Computed values

| formula | symmetry | system | theory | result |
|---|---|---|---|---|
| SnGeSi$_{2}$O$_{8}$ | Immm | +1.5% shear, axes [001] and [100] | PBEsol | wavenumber of the lowest-lying optical phonon at the Brillouin zone centre (negative if imaginary) 132.3 cm-1; average electronic part of the relative permittivity 3.995; n$_{∞}$ (orientational average) 1.999 |
| ScInN$_{2}$ | C2/m | ε$_{biax}$ = -1.5% in the (001) plane | PBEsol | wavenumber of the lowest-lying optical phonon at the Brillouin zone centre (negative if imaginary) 133.7 cm-1 |
| CoNiPbS$_{4}$ | Cm | - | MACE-MPA-0 (machine-learned potential) | wavenumber of the lowest-lying optical phonon at the Brillouin zone centre (negative if imaginary) 50.19 cm-1 |
| TiHfSi | P6$_{3}$/mmc | ε$_{biax}$ = +2.4% in the (0001) plane | PBEsol | wavenumber of the lowest-lying optical phonon at the Brillouin zone centre (negative if imaginary) 104.0 cm-1 |